{"formula": "amorphous In-Ga-Zn oxide (In:Ga:Zn = 5:1:6)", "case": "Zn atom (neighbours O at 1.90, 1.93 and 1.96 Å; nearest metal Zn at 2.97 Å; 1.92 Å from the defect) with the most spin in its sphere at an O vacancy (charge +1; the missing O was bonded to 4 Zn; nearest metals Zn at 1.8 Å, Zn at 1.8 Å, Zn at 1.9 Å, Zn at 2.1 Å and Ga at 3.4 Å)", "xc": "r²SCAN", "remark": "a learned potential made the glass; it may ionize in a larger cell; this form is never the stable one in HSE06", "s contribution to the local spin moment in the PAW sphere [electrons]": 0.032, "p-orbital spin population in the atom's PAW sphere [electrons]": 0.038, "d contribution to the atomic spin moment inside the PAW sphere [electrons]": 0.012}
{"formula": "wurtzite AlN with 12.5% Zn on the cation sublattice compensated by V_N on 4.17% of N sites", "case": "zero stress, one Al₄₂Zn₆N₄₆ SQS supercell, best unconstrained minimum-energy path found for switching 48 f.u.", "xc": "PBEsol", "remark": "not checked against measurements", "ΔE_sw (switching barrier) [meV per formula unit]": 76.4}